DFT results

- SrVO₃ (strontium vanadium oxide) in I4/mcm, tetragonal: r²SCAN+U minimum V–O interatomic distance 1.85 Å, minimum Sr–O interatomic distance 2.70 Å
- Li14P2O3N6 in P-3: r2SCAN minimum P–N interatomic distance 1.62 Å, minimum P–O interatomic distance 1.75 Å, minimum Li–N interatomic distance 1.96 Å, minimum Li–O interatomic distance 1.99 Å
- Tb₆RhBr₁₀ (terbium rhodium bromide) in P1̄, triclinic: r²SCAN+rVV10 minimum Tb–Rh interatomic distance 2.61 Å, minimum Tb–Br interatomic distance 2.79 Å
- Ba₃Si₄P₆ in P2₁/m, monoclinic: r2SCAN minimum Si–P interatomic distance 2.24 Å, minimum Ba–P interatomic distance 3.18 Å
- Ce₂Ac₂O₇ (cerium actinium oxide) in Fd3̄m, cubic: r2SCAN minimum Ce–O interatomic distance 2.26 Å, minimum Ac–O interatomic distance 2.47 Å
- simmonsite Na₂LiAlF₆: r2SCAN minimum Al–F interatomic distance 1.81 Å, minimum Li–F interatomic distance 2.00 Å, minimum Na–F interatomic distance 2.28 Å
- GaAl₂N₃ (gallium aluminum nitride) in Cm, monoclinic: r2SCAN minimum Al–N interatomic distance 1.88 Å, minimum Ga–N interatomic distance 1.93 Å
- BaSbO2Cl in Cmcm: r2SCAN minimum Sb–O interatomic distance 2.08 Å, minimum Ba–O interatomic distance 2.73 Å, minimum Ba–Cl interatomic distance 3.18 Å